Calculated properties

SiAs2O7 (space group No. 14) | PBEsol | avg. distance from As to its 4 NNs: 1.702 Å
Al6PAs5 (space group No. 6) | r2SCAN | avg. distance from As to its 4 NNs: 2.452 Å